Calculated properties

| formula | space group | system | theory | lowest optical phonon frequency at Γ (imaginary shown as negative) [cm^-1] |
|---|---|---|---|---|
| Au2 Sb1 Tl1 | P4/mmm, no. 123 | - | optB88-vdW | 22.11 |
| Cd1 Hg1 S1 Te1 | P3m1, no. 156 | ε_biax = +1.5% in the (112̄0) plane, all other strains zero | DFT (r2SCAN) | 27.88 |
| Co1 Pd4 Ru1 Si3 | Amm2, no. 38 | - | MACE-MPA-0 (machine-learned potential) | 64.63 |
| Fe1 Mo2 Pt9 | P4/mmm, no. 123 | - | PET-OMat-S (machine-learned potential) | 60.44 |
| Ag1 W3 | Fm3̄m, no. 225 | - | EAM (force field) | 152.3 |
| Al1 Ga1 Mn2 | P4/mmm, no. 123 | - | SevenNet-0 (machine-learned potential) | 99.23 |
| Pb4 Se3 Te2 Zn1 | Cm, no. 8 | - | PET-OMat-S (machine-learned potential) | -84.96 |
| Cs2 I6 Mn1 | Fm3̄m, no. 225 | - | SevenNet-l3i5 (machine-learned potential) | 20.42 |